{"compound": "CsRbLi4Sb2", "space_group": "Pmm2", "system": "neutral Rb interstitial, 32-atom cell", "method": "TASK", "remark": "doubtful: the run may have ended in a false, metastable or unconverged electronic or spin state", "net spin magnetisation per cell [μ_B]": 0.978, "maximum site-projected spin moment [μ_B]": 0.022}
{"compound": "Hf2NbVN4", "space_group": "Cm", "system": "neutral V vacancy, 32-atom cell, from the pure elements", "method": "DFT (r2SCAN)", "formation enthalpy [eV]": 0.7}
{"compound": "Ta5S8 (tantalum sulfide)", "system": "Mo at the Ta position (site 1 of 3) in a sheet, 1 in 10", "method": "DFT (r2SCAN)", "substitutional energy [eV]": 0.6}
{"compound": "silver thiophosphate", "space_group": "Pmn21", "system": "Ca at the Ag position (site 2 of 2), 1 in 12", "method": "PET-OMat-S (machine-learned potential)", "substitutional energy [eV]": -3.1}
{"compound": "HgCu2GeS3Te(010) slab", "space_group": "Cm", "system": "7.9 Å film", "method": "optB88-vdW", "electron affinity [eV]": 4.5}
{"compound": "Sc5Al3 intermetallic", "space_group": "P4/mmm", "system": "(110) slab, 6.6 Å film", "method": "hybrid DFT (HSE06)", "computed band gap [eV]": 0.0}
{"compound": "Ta5TiC5Si", "space_group": "Cm", "method": "hybrid DFT (HSE06)", "ΔEf [eV/atom]": -0.6}
{"compound": "In4Ba4AsP3", "space_group": "Pm", "method": "DFT (PBEsol)", "DOS within ~0.4 eV of EF [states/eV per atom]": 0.214, "ΔE_mix vs. Pnma BaInP and Pnma BaInAs [meV per atom]": 1.358}
{"compound": "TaNb2MoAs4", "space_group": "P1", "method": "optPBE-vdW", "ΔEf [eV/atom]": -0.5}
{"compound": "Ti2Sc2Ge2N(100) slab", "space_group": "I4/mmm", "system": "6.0 Å film", "method": "DFT (LDA)", "remark": "doubtful: it includes the strain energy of another functional's geometry", "γ_surf [J/m^2]": 2.0}
{"compound": "PtNi3Cu2Al4 intermetallic", "space_group": "P3m1", "system": "(11-20) slab, 6.0 Å film", "method": "PET-OMat-S (machine-learned potential)", "γ_surf [J/m^2]": 1.5}
{"compound": "CoCs2S2F", "space_group": "P-3m1", "system": "neutral Co self-interstitial, 24-atom cell", "method": "DFT (r2SCAN)", "remark": "doubtful: the moment doesn't fit the electron count, so bands are partly filled on this k-mesh", "net spin magnetisation per cell [μ_B]": 2.125, "maximum site-projected spin moment [μ_B]": 1.693}
{"compound": "AgZnGa intermetallic", "space_group": "P3m1", "method": "DFT (r2SCAN)", "average volume per atom [Å^3/atom]": 16}
{"compound": "SrAu2In", "space_group": "P63/mmc", "system": "(10-10) surface, 4.1 Å film", "method": "DFT (PBEsol)", "γ_surf [J/m^2]": 0.9}
{"compound": "kappa-phase Mo4Zr9O3", "system": "Hf at the Zr position (14-fold site), 1 in 18", "method": "hybrid DFT (HSE06)", "substitutional energy [eV]": 0.0}
{"compound": "Zr3NbTi2Ge4 (zirconium niobium titanium germanide)", "space_group": "Amm2", "method": "WC", "remark": "doubtful: it includes the strain energy of another functional's geometry", "ΔE_mix vs. P4/mbm Zr2TiGe2 and P4/mbm Nb2TiGe2 [meV per atom]": 6.493}
{"compound": "GaIn2P2As(010) slab", "space_group": "Cm", "system": "8.2 Å film", "method": "hybrid DFT (HSE06)", "computed band gap [eV]": 1.9}
{"compound": "MgAl10O16 (magnesium aluminum oxide)", "space_group": "R3m", "system": "neutral O vacancy defect (site 4 of 8), 27-atom cell, from the pure elements", "method": "OFR2", "formation enthalpy [eV]": 6.6}
{"compound": "PtPd8As2 (platinum palladium arsenide)", "space_group": "P-1", "system": "neutral Pd vacancy defect (next to 3 As, 8 Pd and 2 Pt), 33-atom cell", "method": "r²SCAN+D3(BJ)", "DOS within ~0.4 eV of EF [states/eV per atom]": 0.649}
{"compound": "Au4AgCu2Sn5 intermetallic", "space_group": "P3m1", "system": "Ga at the Au position (site 2 of 4), 1 in 12", "method": "hybrid DFT (HSE06)", "DOS within ~0.4 eV of EF [states/eV per atom]": 0.331}
{"compound": "Cu4La3P4O2(101) slab", "space_group": "I4/mmm", "system": "11.8 Å film", "method": "DFT (r2SCAN)", "mean NN distance [angstrom]": 2.342, "z_max − z_min of the slab's atomic positions [angstrom]": 11.50, "shortest interatomic distance [angstrom]": 2.205}
{"compound": "Hf2TiGe2 (hafnium titanium germanide)", "space_group": "P4/mbm", "method": "SCAN+rVV10", "DOS within ~0.4 eV of EF [states/eV per atom]": 0.737}
{"compound": "Co2AlSi2 (cobalt aluminum silicide)", "space_group": "P-3m1", "method": "mTASK", "DOS within ~0.4 eV of EF [states/eV per atom]": 0.290}
{"compound": "orthorhombic LuFeO3", "space_group": "Pnma", "system": "(100) surface, 8.3 Å film", "method": "DFT (r2SCAN)", "computed band gap [eV]": 0.5, "expt.": "bulk LuFeO3 (orthorhombic perovskite, Pnma): optical gap 2.06 eV (powder, direct-transition Tauc fit, UV-vis absorbance)"}